{"formula": "Bi4SeTe5", "case": "2D sheet, +2% uniaxial strain along a shortest lattice vector, other dimensions held", "xc": "DFT (PBE)", "remark": "doubtful", "electron affinity (EA) [eV]": 4.84}
{"formula": "Hf4ZrSe10", "case": "2D sheet", "xc": "DFT-LDA", "electron affinity (EA) [eV]": 5.33}
{"formula": "W2S3Se", "case": "2D sheet, -2% biaxial strain in its plane", "xc": "HSE06 hybrid DFT", "remark": "doubtful", "electron affinity (EA) [eV]": 3.70}
{"formula": "Sn3S4Se2", "case": "sheet, -0.75% uniaxial strain in its plane, at right angles to a shortest lattice vector", "xc": "PBE+D3", "electron affinity (EA) [eV]": 5.18}
{"formula": "InNbN2Br2", "case": "2D sheet", "xc": "DFT (PBE)", "remark": "doubtful", "electron affinity (EA) [eV]": 4.66}
{"formula": "Sn2SSe3", "case": "2D sheet", "xc": "rSCAN", "remark": "doubtful", "electron affinity (EA) [eV]": 5.38}
{"formula": "In4Se3S", "case": "2D sheet", "xc": "PW91", "remark": "doubtful", "electron affinity (EA) [eV]": 4.49}
{"formula": "SnTe", "case": "2D sheet", "xc": "HSE06@PBE", "remark": "doubtful: the k-points may have missed a band edge, or a crossing of bands", "electron affinity (EA) [eV]": 3.15}
{"formula": "MoWS4", "case": "sheet", "xc": "DFT (PBEsol)", "electron affinity (EA) [eV]": 4.04}
{"formula": "Hf2Ti2S4TeSe3", "case": "2D sheet, +1.5% uniaxial strain along a shortest lattice vector", "xc": "rSCAN", "remark": "doubtful", "electron affinity (EA) [eV]": 5.47}
{"formula": "SnSSe", "case": "sheet, +1.2% biaxial strain in its plane", "xc": "rev-vdW-DF2", "remark": "doubtful", "electron affinity (EA) [eV]": 5.36}
{"formula": "As", "case": "sheet", "xc": "PBE+D3", "electron affinity (EA) [eV]": 3.61}